monoclinic BaLaNO [Cm] by HSE06 => computed energy band gap 1.95 eV